Simulation summary

rVV10 gives boron tribromide [No. 176] (pressure: 4 GPa) a computed band gap Eg of 3.0 eV.
SG4 gives dehydroxylated pyrophyllite (Al2Si4O11) [No. 2] (-1.5% axial strain in the [010] direction) a computed band gap Eg of 4.4 eV.